formula & system & method & remark & result \\
\hline
one Ar atom on free-standing single-layer 1H-WSe2 with an opposite-face Se divacancy of minimal separation & - & rev-vdW-DF2 on r2SCAN+rVV10 geometries & r2SCAN+rVV10 missed its lab check on the few such cases measured & adsorption energy (in its physisorption well, negative if bound) -0.147 eV \\
atomic Cl on the Si/Ti-terminated C54-TiSi2(131) surface & axes a < b < c, 1.4 Cl atoms/nm², most stable site & BEEF-vdW on rescaled rev-vdW-DF2 geometries & the same calculation in rev-vdW-DF2 missed its lab check on pure metals & adsorption energy (Cl taken from gaseous HCl minus ½ H2, negative if exothermic) -1.93 eV \\
atomic oxygen adsorbed on the silicon-terminated (021) surface of ZrSi2 & axes c < a < b, 1.6 O atoms/nm², most stable site & rev-vdW-DF2 & this method missed its lab check on pure metals & adsorption energy (O taken from gaseous H2O minus H2, negative if exothermic) -1.54 eV \\
atomic H on the stepped Rh(211) surface & 1.4 H atoms/nm², most stable site & RPBE on rescaled rev-vdW-DF2 geometries & the same calculation in rev-vdW-DF2 missed its lab check on pure metals & adsorption energy (H taken from gaseous ½ H2, negative if exothermic) -0.45 eV \\
pristine AlAs(001) c(4×4)β & reaction As2(g) → As2* (adsorption of a growth species), 1.28 nm² cell & HSE06-D3(BJ)//r2SCAN+rVV10 & not checked against measurements; a bond of the slab itself opens; includes a rearrangement of the surface & adsorption energy (negative if bound) -1.54 eV \\
one CO2 molecule on a free-standing h-BN sheet one atomic layer thick with a hole made by removing 16 atoms in four pyrene-fused rings, its 10 edge atoms each bearing a single H & the relaxed defect's two sides differ, and one is called the upper & r2SCAN+rVV10 & r2SCAN+rVV10 missed its lab check on the few such cases measured & adsorption energy (in its physisorption well on the upper side, negative if bound) -0.235 eV; barrier to pass through the sheet from its physisorption well on the upper side 0.067 eV \\
one CO molecule on free-standing graphene with a six-atom hole (one ring) & - & r2SCAN+rVV10 & r2SCAN+rVV10 missed its lab check on the few such cases measured; the molecule can also react with the sheet & adsorption energy (in its physisorption well, negative if bound) -0.140 eV \\
F adatom on Cu(110) & 1.8 F atoms/nm², most stable site & r2SCAN+rVV10 on rescaled rev-vdW-DF2 geometries & the same calculation in rev-vdW-DF2 missed its lab check on pure metals; has an imaginary mode, so a lower structure may lie near & adsorption energy (F taken from gaseous HF minus ½ H2, negative if exothermic) -0.73 eV \\
clean InAs(110) & reaction GaCH3(g) → GaCH3* (adsorption of a growth species), 1.57 nm² cell & RPBE//r2SCAN+rVV10 & not checked against measurements & adsorption energy (negative if bound) -1.01 eV \\